Calculated properties

hafnium zirconate (space group Pc), complex of an interstitial hydrogen atom and fluorine substituting for oxygen, on the O site with 1 Hf + 2 Zr neighbours at a mean 2.11 Å, net spin 0 μB at charge +2 and 1 μB at charge +1 | HSE (remark: one charge is never the lowest (negative U); the pair isn't bound at some charges; the host also self-traps holes; such energies were too low in their lab check) | Eem for hole capture at q = +1 (vertical, if radiative) 4.05 eV
alpha-germanium, complex of carbon at a substitutional site and arsenic at a substitutional site, net spin 1 μB at charge 0 and 0 μB at charge -1 | HSE (remark: the pair isn't bound at some charges; such energies were too low in their lab check) | Eem for electron capture at q = 0 (vertical, if radiative) 0.07 eV | vertical photoionisation energy for electron release from charge state -1 0.33 eV | Eem for hole capture at q = -1 (vertical, if radiative) 0.46 eV | vertical absorption energy for exciting a valence band electron to the defect at charge 0 0.72 eV
bixbyite In2O3 (space group Ia-3), Ca on In's site, on the In site with 6 O neighbours at a mean 2.18 Å, net spin 1 μB at charge 0 and 0 μB at charge -1 | HSE (remark: the same atoms are lower as another defect; such energies were too low in their lab check) | Eem for electron capture at q = 0 (vertical, if radiative) 0.77 eV
α-quartz germanium(IV) oxide, aluminum substituting for germanium, net spin 2 μB at charge +1 and 1 μB at charge 0, in a metastable form at charge 0 | HSE (remark: such energies were too low in their lab check) | Eem for electron capture at q = +1 (vertical, if radiative) 3.69 eV | vertical absorption energy for exciting a valence band electron to the defect at charge +1 1.89 eV
diamond cubic Si (space group Fd-3m), As on Si's site next to interstitial Ni, net spin 0 μB at charge +1 and 1 μB at charge 0 | HISS (remark: the pair isn't bound at some charges; depends on the cell's size; such values missed their lab check) | Eem for hole capture at q = 0 (vertical, if radiative) 1.39 eV | vertical absorption energy for exciting a valence band electron to the defect at charge +1 1.41 eV
wurtzite AlN (space group P63mc), P on Al's site, net spin 1 μB at charge +1 and 0 μB at charge 0, in a metastable form at charge +1 | DD-r2SCAN (remark: one charge is never the lowest (negative U); such values missed their lab check) | Eem for electron capture at q = +1 (vertical, if radiative) 1.07 eV | vertical photoionisation energy for electron release from charge state 0 4.41 eV | Eem for hole capture at q = 0 (vertical, if radiative) 2.24 eV | vertical absorption energy for exciting a valence band electron to the defect at charge +1 5.58 eV
monoclinic gallium sesquioxide, phosphorus substituting for oxygen, on the O site with 3 Ga neighbours at a mean 1.91 Å, net spin 0 μB at charge +3 and 1 μB at charge +2, in a metastable form at charge +3 | HISS (remark: it has rearranged away from the named sites; one charge is never the lowest (negative U); the host also self-traps holes; such values missed their lab check) | Eem for hole capture at q = +2 (vertical, if radiative) 0.78 eV
4H-carborundum (space group P63mc), complex of magnesium substituting for silicon and boron substituting for carbon, on the quasi-cubic site of C and the quasi-cubic site of Si, net spin 1 μB at charge +2 and 2 μB at charge +1 | HISS (remark: it has rearranged away from the named sites; one charge is never the lowest (negative U); the same atoms are lower as another defect; such values missed their lab check) | Eem for electron capture at q = +2 (vertical, if radiative) 1.39 eV | vertical photoionisation energy for electron release from charge state +1 2.41 eV | Eem for hole capture at q = +1 (vertical, if radiative) 1.27 eV | vertical absorption energy for exciting a valence band electron to the defect at charge +2 2.29 eV
C (space group Fd-3m), Be on C's site next to a vacancy of C, net spin 0 μB at charge 0 and 1 μB at charge -1 | DD-r2SCAN (remark: such values missed their lab check) | Eem for electron capture at q = 0 (vertical, if radiative) 3.29 eV | vertical photoionisation energy for electron release from charge state -1 3.84 eV | Eem for hole capture at q = -1 (vertical, if radiative) 1.75 eV | vertical absorption energy for exciting a valence band electron to the defect at charge 0 2.29 eV
indium gallium zinc oxide (space group P2/m), complex of the gallium vacancy and a zinc-on-gallium antisite, with its cations ordered, net spin 2 μB at charge 0 and 1 μB at charge -1 | DD-r2SCAN (remark: such values missed their lab check) | Eem for electron capture at q = 0 (vertical, if radiative) 0.10 eV | vertical photoionisation energy for electron release from charge state -1 3.46 eV | Eem for hole capture at q = -1 (vertical, if radiative) 0.62 eV | vertical absorption energy for exciting a valence band electron to the defect at charge 0 3.98 eV
zinc blende ZnS (space group F-43m), germanium substituting for zinc, net spin 1 μB at charge +1 and 0 μB at charge 0 | r²SCAN (remark: such energies were too low in their lab check) | Eem for electron capture at q = +1 (vertical, if radiative) 0.90 eV | vertical photoionisation energy for electron release from charge state 0 2.03 eV | Eem for hole capture at q = 0 (vertical, if radiative) 0.68 eV | vertical absorption energy for exciting a valence band electron to the defect at charge +1 1.81 eV
monoclinic zirconium(IV) oxide, tin substituting for zirconium, net spin 1 μB at charge -1 and 0 μB at charge -2 | DD-r2SCAN (remark: one charge is never the lowest (negative U); such values missed their lab check) | Eem for electron capture at q = -1 (vertical, if radiative) 0.33 eV | vertical photoionisation energy for electron release from charge state -2 2.59 eV
alpha-Al2O3 (space group R-3c), N on O's site, net spin 1 μB at charge +4 and 0 μB at charge +3 | HSE (remark: it has rearranged away from the named sites; the same atoms are lower as another defect; an unsure charge correction; such energies were too low in their lab check) | Eem for electron capture at q = +4 (vertical, if radiative) 6.04 eV | vertical absorption energy for exciting a valence band electron to the defect at charge +4 2.07 eV
monoclinic HfO2 (space group P21/c), Ca on Hf's site next to a vacancy of O, on the O site with 3 Hf neighbours at a mean 2.08 Å, net spin 1 μB at charge +1 and 0 μB at charge 0 | HISS (remark: one charge is never the lowest (negative U); such values missed their lab check) | Eem for electron capture at q = +1 (vertical, if radiative) 3.93 eV
wurtzite gallium mononitride (space group P63mc), complex of scandium substituting for gallium and lithium substituting for gallium, net spin 3 μB at charge +1 and 2 μB at charge 0 | DD-r2SCAN (remark: the same atoms are lower as another defect; the spin is unsure; such values missed their lab check) | Eem for electron capture at q = +1 (vertical, if radiative) 2.66 eV | vertical absorption energy for exciting a valence band electron to the defect at charge +1 1.03 eV
bixbyite yttrium sesquioxide, copper substituting for yttrium, on the Y site with 6 O neighbours at a mean 2.28 Å, net spin 2 μB at charge 0 and 1 μB at charge -1, in a metastable form at charge -1 | DD-r2SCAN (remark: the host also self-traps holes; such values missed their lab check) | Eem for hole capture at q = -1 (vertical, if radiative) 0.96 eV | vertical absorption energy for exciting a valence band electron to the defect at charge 0 3.49 eV